## Ba2Pt2Al3 (space group No. 12)
r²SCAN results
Ba–neighbour distance averaged over the 15 closest atoms: 3.636 angstrom